## RuO₂ (I4₁/amd)
WC results
N(E) within ~0.2 eV of E_F: 0.677 states/eV per atom